PBEsol gives a single C adatom on Ru(10-10) a nearest Ru neighbor distance in the transition-state geometry of the most favorable hop of 1.86 Å, a perpendicular height at the transition state for the most favourable hop, referenced to the clean surface's highest atom of 0.92 Å, a Bader charge in the transition state (TS) of the easiest hop of -0.55 e and an abs(μ_spin) on the adatom (Hirshfeld, easiest-hop saddle) of 0.00 μB.